Computed values

HISS gives W on Ga's site near the interface of amorphous Al2O3 on β-Ga2O3(-201) (2.3 Å on the β-Ga2O3 side of interface 1) (remark: one site in one model; shallow levels aren't counted) a stable charge with the Fermi level at the VBM of β-Ga2O3 of 3 e and a stable charge with the Fermi level at the CBM of β-Ga2O3 of 0.00 e.

r2SCAN meta-GGA predicts that an oxygen vacancy near the a-SiO2/β-Ga2O3(010) interface (0.8 Å into the β-Ga2O3 from interface 1, at a site bonded to 2 Ga + 1 Si) (remark: one site in one model; shallow levels aren't counted; includes a wider rearrangement of the stack) has a stable charge with the Fermi level at the VBM of β-Ga2O3 of 2 e and a stable charge with the Fermi level at the CBM of β-Ga2O3 of 0.00 e.